First-principles data

Compound; Symmetry; System; Theory; Calculated electronic band gap [eV]
TiVO4(0 1 0) surface; Pmn21; 7.4 Å film; DFT (r2SCAN); 0.0
PbGeSSe; Pmn21; -; DFT-PBE; 0.7